Simulation summary

Task: estimate the LAK on r2SCAN geometries result for an O atom (bonded to 3 In; 2.50 Å from the defect) at an O vacancy (charge 0; the missing O was bonded to 3 In and 1 Ga; nearest metals In at 1.7 Å, In at 2.2 Å, Ga at 2.2 Å, In at 2.3 Å and Ga at 3.5 Å) in InGaZnO4 (amorphous) (remark: such values missed their lab check; a learned potential made the glass; it may ionize in a larger cell).
Answer: C_Q (e²qQ/h) of ¹⁷O 5.54 MHz